Computed values

Calculations on Ga2AlNAs2 (Imm2) with PBE yield a ΔHf of -0.28 eV per atom.

Calculations on Sc2InGa3N6 (P31m) with PBE (remark: doubtful: it includes the strain energy of another functional's geometry) yield a ΔHf of -0.73 eV per atom.